DFT results

MACE-MPA-0 (machine-learned potential) predicts that NbTaLiNaO$_6$ [R3] (periodic 2/2 multilayer) has a heat of formation of -2.71 eV per atom. rVV10 gives NiFeMn [I4mm] (remark: not the ground state; doubtful: the run may have ended in a false, metastable or unconverged electronic or spin state) a heat of formation of 0.06 eV per atom. r2SCAN+D3(BJ) predicts that a sheet of Bi2S3 has an a-axis length of 4.005 Å, a nearest-neighbor distance averaged over all atoms of 2.773 Å and a height difference Δz between the highest and lowest atoms of 6.619 Å. PET-MAD-S 1.6 (machine-learned potential) predicts that ZnCd$_3$S$_2$TeSe [Pm] (periodic 3/3 multilayer) has a volume per atom of 26.9 Å³/atom. PBEsol predicts that NbTa$_2$N$_3$ [P$\bar{6}$2m] has an electronic DOS in a window of about ±0.4 eV centered on the Fermi energy of 0.080 states/eV per atom. PBEsol+U predicts that FeMgS$_2$O$_8$ [C2/m] (periodic 1/1 multilayer) has a computed band gap E$_g$ of 3.03 eV. PBE gives H$_2$CaCdO$_2$Cl$_2$ [P3m1] (periodic 3/3 multilayer) a volume per atom of 16.3 Å³/atom. r2SCAN+D4 predicts that AlIn$_3$As$_2$P$_2$ [Pmm2] (periodic 2/2 multilayer) has a m$_h$* (harmonic average over directions) of 0.147 m_0. PBE gives CrHfN$_2$ [P$\bar{3}$m1] a mass density of 10.07 g/cm^3, a nearest-neighbor distance averaged over all atoms of 2.176 Å, an a-axis length of 3.056 Å, a lattice parameter c of 5.272 Å and an average distance from Cr to its 6 nearest neighbors of 2.148 Å. r2SCAN+rVV10 gives a 2D sheet of WSeTe (remark: doubtful) an ionisation energy of 5.50 eV. rigid-ion Morse (force field) predicts that SnMg$_2$SiO$_6$ [R3] has a G$_H$ of 94.21 GPa, a Hill Young's modulus E$_H$ of 245.7 GPa, an elastic stiffness c11 of 360.0 GPa, an elastic stiffness c12 of 141.5 GPa, an elastic stiffness c13 of 132.0 GPa and an elastic stiffness c33 of 348.2 GPa. r2SCAN gives PtCs$_2$C$_2$ [P$\bar{3}$m1] (remark: doubtful) a m$_h$* (harmonic average over directions) of 0.375 m_0.